{"formula": "ordered MoS0.5Se1.5", "case": "2D sheet", "xc": "HSE06 hybrid DFT", "remark": "doubtful", "CBM depth below vacuum [eV]": 3.72}
{"formula": "ZnGa2S4", "case": "2D sheet", "xc": "HSE06 hybrid DFT", "CBM depth below vacuum [eV]": 3.44}
{"formula": "PbSnS2", "case": "2D sheet", "xc": "WC", "remark": "doubtful", "CBM depth below vacuum [eV]": 3.47}
{"formula": "BiSbTe3", "case": "2D sheet", "xc": "HSE06@PBE", "remark": "doubtful", "CBM depth below vacuum [eV]": 4.11}
{"formula": "PdS2", "case": "sheet", "xc": "r2SCAN meta-GGA", "CBM depth below vacuum [eV]": 4.35}
{"formula": "Mg2SnBr6", "case": "2D sheet", "xc": "DFT (PBEsol)", "CBM depth below vacuum [eV]": 3.37}
{"formula": "CrOF", "case": "2D sheet", "xc": "HSE06 hybrid DFT", "CBM depth below vacuum [eV]": 4.31}
{"formula": "ordered GeS0.5Se0.5", "case": "2D sheet", "xc": "DFT (PBE)", "CBM depth below vacuum [eV]": 3.15}
{"formula": "Ga2S3", "case": "2D sheet", "xc": "HSE06@PBE", "CBM depth below vacuum [eV]": 5.85}
{"formula": "GeSe", "case": "sheet", "xc": "DFT (PBEsol)", "CBM depth below vacuum [eV]": 3.48}
{"formula": "Bi2Se2Te", "case": "2D sheet, biaxial in-plane strain ε = -1.5%", "xc": "HSE06@PBE", "CBM depth below vacuum [eV]": 4.48}
{"formula": "HfS2", "case": "sheet", "xc": "DFT (PBEsol)", "CBM depth below vacuum [eV]": 5.20}